At the r²SCAN level, HoAlGe (Cmcm) shows an absorption of a small sphere in water (400 to 700 nm) of 11 μm²/μm³ and an absorption of a small sphere in water (700 to 1350 nm) of 4.4 μm²/μm³.
According to r²SCAN, YZrGe4 (Amm2) has an absorption of a small sphere in water (400 to 700 nm) of 13 μm²/μm³ and an absorption of a small sphere in water (700 to 1350 nm) of 4.2 μm²/μm³.
At the r²SCAN+rVV10 level, La4BiSb2P (P2/m) shows an absorption of a small sphere in water (400 to 700 nm) of 11 μm²/μm³ and an absorption of a small sphere in water (700 to 1350 nm) of 5.1 μm²/μm³.
According to r²SCAN, YIr4Ga6 (P-6m2) has an absorption of a small sphere in water (400 to 700 nm) of 16 μm²/μm³ and an absorption of a small sphere in water (700 to 1350 nm) of 5.0 μm²/μm³.
At the r²SCAN level, RuCuAl2 (P4/mmm) shows an absorption of a small sphere in water (400 to 700 nm) of 19 μm²/μm³ and an absorption of a small sphere in water (700 to 1350 nm) of 7.7 μm²/μm³.
According to r²SCAN, CaRhAs (P-62m) has an absorption of a small sphere in water (400 to 700 nm) of 23 μm²/μm³ and an absorption of a small sphere in water (700 to 1350 nm) of 6.2 μm²/μm³.
At the r²SCAN level, TmFe2B2 (I4/mmm) shows an absorption of a small sphere in water (400 to 700 nm) of 14 μm²/μm³ and an absorption of a small sphere in water (700 to 1350 nm) of 5.3 μm²/μm³.
According to r²SCAN, Sc2Ru3Al (Cmmm) has an absorption of a small sphere in water (400 to 700 nm) of 16 μm²/μm³ and an absorption of a small sphere in water (700 to 1350 nm) of 6.9 μm²/μm³.
According to r²SCAN, Y2Ga2Sn (P4/mbm) has an absorption of a small sphere in water (400 to 700 nm) of 14 μm²/μm³ and an absorption of a small sphere in water (700 to 1350 nm) of 4.7 μm²/μm³.
According to r²SCAN, SrIr2Al10 (Cmcm) has an absorption of a small sphere in water (400 to 700 nm) of 9.6 μm²/μm³ and an absorption of a small sphere in water (700 to 1350 nm) of 3.2 μm²/μm³.
According to r²SCAN, SrAg2GaGe (Imm2) has an absorption of a small sphere in water (400 to 700 nm) of 14 μm²/μm³ and an absorption of a small sphere in water (700 to 1350 nm) of 6.6 μm²/μm³.
According to r²SCAN, Ca2PtSn3 (Fmmm) has an absorption of a small sphere in water (400 to 700 nm) of 16 μm²/μm³ and an absorption of a small sphere in water (700 to 1350 nm) of 7.3 μm²/μm³.
At the r²SCAN level, TaPd2Pt4 (C2/m) shows an absorption of a small sphere in water (400 to 700 nm) of 10 μm²/μm³ and an absorption of a small sphere in water (700 to 1350 nm) of 3.2 μm²/μm³.
At the r²SCAN level, YRh4Zn3 (P4/mmm) shows an absorption of a small sphere in water (400 to 700 nm) of 15 μm²/μm³ and an absorption of a small sphere in water (700 to 1350 nm) of 7.1 μm²/μm³.
According to r²SCAN, La2PtSi2 (C2/m) has an absorption of a small sphere in water (400 to 700 nm) of 16 μm²/μm³ and an absorption of a small sphere in water (700 to 1350 nm) of 6.1 μm²/μm³.
According to r²SCAN+rVV10, Na3Sr2YbBi3 (Amm2) has an absorption of a small sphere in water (400 to 700 nm) of 7.0 μm²/μm³ and an absorption of a small sphere in water (700 to 1350 nm) of 1.2 μm²/μm³.